Crystal & Symmetry & Case & Theory & Remark & Result \\
\hline
ScN & Fm-3m, no. 225 & in shear on (110) along [1-10], other stresses relaxed & r2SCAN & past the first instability in r2SCAN & volume change (at 28% shear strain) 10.5 %; volume change (at 31.5% shear strain) 12.8 %; volume change (at 35% shear strain) 15.2 % \\
Si–O scission in SiO2 by NH2OH(aq) (attacking atom: O, cluster model: SiF3-OSiH3) & - & 3 further explicit waters, etchant at 1 mol/L, associative path & ωB97M-V/SMD//B3LYP-D4 & this method missed its lab check & electronic energy of the third intermediate relative to the separated reactants (adduct) -88.3 kJ/mol; electronic energy of the fourth transition state relative to the separated reactants (2 H transfers) -54.8 kJ/mol; electronic energy of the fourth intermediate relative to the separated reactants (adduct) -57.5 kJ/mol; electronic energy of the fifth transition state relative to the separated reactants (H transfer) -57.9 kJ/mol; electronic energy of the fifth intermediate relative to the separated reactants (adduct) -68.2 kJ/mol; electronic energy of the sixth transition state relative to the separated reactants (Si-O breaks) -52.9 kJ/mol \\
C-doped InAlP2 (P-4m2, 6.25% of Al sites substituted, 6.8×10²⁰ cm⁻³) & - & ordered alloy, periodic array of neutral dopants, at the undoped r2SCAN lattice, site symmetry m, no spin-orbit coupling & TASK on r²SCAN geometries & not checked against measurements; another form is close in energy, and other methods may prefer it & shift on doping of the lowest level into which the valence band edge splits (majority spin) 0.018 eV; spectral weight of the lowest level into which the valence band edge splits (majority spin) 47 %; shift on doping of the second-lowest level into which the valence band edge splits (majority spin) 0.117 eV; spectral weight of the second-lowest level into which the valence band edge splits (majority spin) 31 %; shift on doping of the third-lowest level into which the valence band edge splits (majority spin) 0.622 eV; spectral weight of the third-lowest level into which the valence band edge splits (majority spin) 8 % \\
gas-phase formation of SiHCl2CH3 and Ga(CH3)2Cl from SiHCl3 and Ga(CH3)3 via ligand exchange & - & - & ωB97X-D3(BJ) & - & reaction entropy at 298 K and 1 bar 8.5 J/(mol K); zero-point contribution to the reaction enthalpy 3.9 kJ/mol \\